Simulation summary

NiGa₂CrO₆ (C2/c)
functional: r2SCAN+U
remark: without LO-TO splitting
highest phonon wavenumber at q = 0 (without LO–TO splitting): 752 cm⁻¹

LaMnS₃ (Pnma)
functional: DFT (r2SCAN)
remark: has imaginary modes; without LO-TO splitting
highest phonon wavenumber at q = 0 (without LO–TO splitting): 371 cm⁻¹

RbScHBP₂O₉ (P1̄)
functional: DFT (r2SCAN)
remark: without LO-TO splitting
highest phonon wavenumber at q = 0 (without LO–TO splitting): 3709 cm⁻¹

MnN2F4 (C2/m)
functional: r2SCAN+U+rVV10
remark: without LO-TO splitting
highest phonon wavenumber at q = 0 (without LO–TO splitting): 2420 cm⁻¹

KZnPO₄ (Pna2₁)
functional: DFT (r2SCAN)
remark: has imaginary modes; without LO-TO splitting
highest phonon wavenumber at q = 0 (without LO–TO splitting): 1145 cm⁻¹

K₂CoSe₂ (Ibam)
functional: r2SCAN+rVV10
remark: without LO-TO splitting
highest phonon wavenumber at q = 0 (without LO–TO splitting): 240 cm⁻¹

MnGeF₄ (Pmn2₁)
functional: r2SCAN+U
remark: has imaginary modes; without LO-TO splitting
highest phonon wavenumber at q = 0 (without LO–TO splitting): 534 cm⁻¹

C9H17NO6 (P21)
functional: r2SCAN+rVV10
remark: without LO-TO splitting
highest phonon wavenumber at q = 0 (without LO–TO splitting): 3601 cm⁻¹